Cl at a vacancy trap on the Si sublattice of CoSi in No. 198 (Cl next to 7 Co and 3 Si) was studied in r2SCAN meta-GGA (remark: not checked against measurements; the small cell strains the interstitial, raising its energy), where its binding energy Eb between the vacancy and the Cl interstitial (zero-point vibrations omitted, positive if binding is favourable) equals 6.90 eV and its binding energy Eb between the vacancy and the Cl interstitial (zero-point vibrations included, positive if binding is favourable) equals 6.93 eV. Within r2SCAN+rVV10 on rescaled r2SCAN geometries, Cl at a vacancy trap on the Nb sublattice of Al₃Nb in No. 139 (Cl next to 8 Al) (remark: not checked against measurements) is found to have a binding energy Eb between the vacancy and the Cl interstitial (zero-point vibrations omitted, positive if binding is favourable) of 4.79 eV and a Cl–vacancy binding energy (relative to interstitial Cl, positive for attraction, with r2SCAN ZPE correction) of 4.81 eV.